Simulation summary

VASP (PBE) gives a 10-µm-thick wurtzite GaN drift layer doped at 6×10¹⁵ cm⁻³ a breakdown voltage of 1290 V, a peak field at breakdown of 1.88 MV/cm, a log10 of the tunnelling current at breakdown of -2.34 A/cm², an electrons' drift velocity at breakdown of 1.13 10⁷ cm/s and a holes' ionisation threshold of 3.05 eV.
PBE bands corrected to HSE06 with PBE electron-phonon scattering, in energy-diffusion and device equations predicts that a cubic (3C) C drift region of thickness 21 µm and dopant density 2 × 10^15 cm^-3 has a breakdown voltage of 3760 V and a peak field at breakdown of 2.45 MV/cm.
VASP (PBE) predicts that a 10-µm-thick 2H-AlGaN$_{2}$ drift layer doped to 1 × 10¹⁶ cm⁻³ has a breakdown voltage of 2140 V, a peak field at breakdown of 3.18 MV/cm, a log10 of the tunnelling current at breakdown of -4.96 A/cm² and a field at which electrons ionise 10⁴ times per cm of 4.60 MV/cm.